DFT results

formula; symmetry; case; functional; remark; surface energy σ [J m-2]
Sc5SiSe4; I4/m; (100) surface, 4.3 Å film; PET-OMAD-S (machine-learned potential); -; 1.06
(101̄0) trigonal Hf₄In₂BN surface; P3̄m1; thickness t = 14.4 Å; HISS; doubtful: it includes the strain energy of another functional's geometry; 2.46
(100) tetragonal Cs₂TeCl₄Br₂ surface; I4/mmm; thickness t = 3.8 Å; PET-OMAD-S (machine-learned potential); -; 0.09
TiPd2; I4/mmm; (001) surface, 17.2 Å film; optB88-vdW; doubtful: it includes the strain energy of another functional's geometry; 1.84
(010) orthorhombic CaMgNi₂In₄ surface; Amm2; thickness t = 4.2 Å; HSE06; doubtful: it includes the strain energy of another functional's geometry; 0.94
(100) orthorhombic W₆Mo surface; Fmmm; thickness t = 7.9 Å; r²SCAN+SOC; -; 4.11
(010) monoclinic Sn₅S₆ surface; C2/m; thickness t = 16.9 Å; r2SCAN; -; 0.46
(101̄0) hexagonal Ni₆Zn₂Ge surface; P6̄2m; thickness t = 17.6 Å; PBEsol; -; 2.01